Computed values

Within PBEsol + Boltzmann transport with a constant mean free path, MgHg2 (space group I4/mmm) (r2SCAN-optimized geometry) (remark: the same calculation in r2SCAN missed its lab check; a component's sign depends on the scattering that is assumed) is found to have an ordinary weak-field Hall coefficient at 295 K (negative if electron-like) (field along a) of 0.678 ×10⁻¹⁰ m³/C, an ordinary weak-field Hall coefficient at 295 K (negative if electron-like) (field along c) of -1.95 ×10⁻¹⁰ m³/C and an ordinary weak-field Hall coefficient at 295 K (negative if electron-like) (averaged over directions) of -0.197 ×10⁻¹⁰ m³/C.
Within r2SCAN + Boltzmann transport with a constant mean free path, Zr5AlSn3 (space group P63/mcm) (r2SCAN-optimized geometry) (remark: this method missed its lab check; the bands' parts of the mean Hall coefficient nearly cancel, so unequal scattering could change even its sign; so anisotropic that a polycrystal's value can lie far from the mean) is found to have an ordinary weak-field Hall coefficient at 295 K (negative if electron-like) (field along a) of -1.42 ×10⁻¹⁰ m³/C, an ordinary weak-field Hall coefficient at 295 K (negative if electron-like) (field along c) of 5.25 ×10⁻¹⁰ m³/C and an ordinary weak-field Hall coefficient at 295 K (negative if electron-like) (averaged over directions) of 0.804 ×10⁻¹⁰ m³/C.
Sc9Ni5Ge8 (space group Immm) (r2SCAN-optimized geometry with lattice parameters a < b < c) was studied in PBEsol + Boltzmann transport with a constant mean free path (remark: the same calculation in r2SCAN missed its lab check; a component's sign depends on the scattering that is assumed; may not be converged; so anisotropic that a polycrystal's value can lie far from the mean), where its ordinary weak-field Hall coefficient at 295 K (negative if electron-like) (field along a) equals 8.58 ×10⁻¹⁰ m³/C, its ordinary weak-field Hall coefficient at 295 K (negative if electron-like) (field along b) equals -1.38 ×10⁻¹⁰ m³/C, its ordinary weak-field Hall coefficient at 295 K (negative if electron-like) (field along c) equals 0.696 ×10⁻¹⁰ m³/C and its ordinary weak-field Hall coefficient at 295 K (negative if electron-like) (averaged over directions) equals 2.63 ×10⁻¹⁰ m³/C.
Within HSE06 + Boltzmann transport with a constant mean free path, rock-salt TiN (r2SCAN-optimized geometry) (remark: the same calculation in r2SCAN missed its lab check) is found to have an ordinary weak-field Hall coefficient at 295 K (negative if electron-like) of -0.873 ×10⁻¹⁰ m³/C.
LuNi (space group Pnma) (r2SCAN-relaxed structure, b < c < a) was studied in LAK + Boltzmann transport with a constant mean free path (remark: the same calculation in r2SCAN missed its lab check; a component's sign depends on the scattering that is assumed; so anisotropic that a polycrystal's value can lie far from the mean), where its ordinary weak-field Hall coefficient at 295 K (negative if electron-like) (field along a) equals 0.077 ×10⁻¹⁰ m³/C, its ordinary weak-field Hall coefficient at 295 K (negative if electron-like) (field along b) equals 0.312 ×10⁻¹⁰ m³/C, its ordinary weak-field Hall coefficient at 295 K (negative if electron-like) (field along c) equals 1.40 ×10⁻¹⁰ m³/C and its ordinary weak-field Hall coefficient at 295 K (negative if electron-like) (averaged over directions) equals 0.595 ×10⁻¹⁰ m³/C.
face-centered cubic Pb (r2SCAN-optimized geometry) was studied in r2SCAN + Boltzmann transport with a constant mean free path (remark: this method missed its lab check; the mean Hall coefficient's sign depends on the scattering that is assumed; the bands' parts of the mean Hall coefficient nearly cancel, so unequal scattering could change even its sign), where its ordinary weak-field Hall coefficient at 295 K (negative if electron-like) equals -0.298 ×10⁻¹⁰ m³/C.
V3Zn2N (space group P4132) (r2SCAN-optimized geometry) was studied in LAK + Boltzmann transport with a constant relaxation time (remark: the same calculation in r2SCAN missed its lab check on Hall coefficients for a constant mean free path), where its ordinary weak-field Hall coefficient at 295 K (negative if electron-like) equals -17.5 ×10⁻¹⁰ m³/C.
Within r2SCAN+SOC + Boltzmann transport with a constant mean free path, Ti2InN MAX phase (r2SCAN-optimized geometry) (remark: the same calculation in r2SCAN missed its lab check) is found to have an ordinary weak-field Hall coefficient at 295 K (negative if electron-like) (field along a) of -3.22 ×10⁻¹⁰ m³/C, an ordinary weak-field Hall coefficient at 295 K (negative if electron-like) (field along c) of -3.18 ×10⁻¹⁰ m³/C and an ordinary weak-field Hall coefficient at 295 K (negative if electron-like) (averaged over directions) of -3.21 ×10⁻¹⁰ m³/C.
Within r2SCAN + Boltzmann transport with a constant mean free path, Sc5Si3 (space group P63/mcm) (r2SCAN structure) (remark: this method missed its lab check) is found to have an ordinary weak-field Hall coefficient at 295 K (negative if electron-like) (field along a) of -3.44 ×10⁻¹⁰ m³/C, an ordinary weak-field Hall coefficient at 295 K (negative if electron-like) (field along c) of -11.8 ×10⁻¹⁰ m³/C and an ordinary weak-field Hall coefficient at 295 K (negative if electron-like) (averaged over directions) of -6.22 ×10⁻¹⁰ m³/C.
ZrRhSn (space group P-62m) (r2SCAN-optimized geometry) was studied in LAK + Boltzmann transport with a constant mean free path (remark: the same calculation in r2SCAN missed its lab check; so anisotropic that a polycrystal's value can lie far from the mean; numerically unsure, as it hardly conducts in one direction), where its ordinary weak-field Hall coefficient at 295 K (negative if electron-like) (field along a) equals 17.1 ×10⁻¹⁰ m³/C, its ordinary weak-field Hall coefficient at 295 K (negative if electron-like) (field along c) equals 32.5 ×10⁻¹⁰ m³/C and its ordinary weak-field Hall coefficient at 295 K (negative if electron-like) (averaged over directions) equals 22.2 ×10⁻¹⁰ m³/C.
Within HSE06 + Boltzmann transport with a constant relaxation time, L12 Zr3Al (r2SCAN-optimized geometry) (remark: the same calculation in r2SCAN missed its lab check on Hall coefficients for a constant mean free path; the mean Hall coefficient's sign depends on the scattering that is assumed) is found to have an ordinary weak-field Hall coefficient at 295 K (negative if electron-like) of 1.91 ×10⁻¹⁰ m³/C.
TiRhSi (space group Pnma) (r2SCAN structure, axes b < a < c) was studied in LAK + Boltzmann transport with a constant relaxation time (remark: the same calculation in r2SCAN missed its lab check on Hall coefficients for a constant mean free path; a component's sign depends on the scattering that is assumed), where its ordinary weak-field Hall coefficient at 295 K (negative if electron-like) (field along a) equals 0.216 ×10⁻¹⁰ m³/C, its ordinary weak-field Hall coefficient at 295 K (negative if electron-like) (field along b) equals 2.73 ×10⁻¹⁰ m³/C, its ordinary weak-field Hall coefficient at 295 K (negative if electron-like) (field along c) equals 1.09 ×10⁻¹⁰ m³/C and its ordinary weak-field Hall coefficient at 295 K (negative if electron-like) (averaged over directions) equals 1.34 ×10⁻¹⁰ m³/C.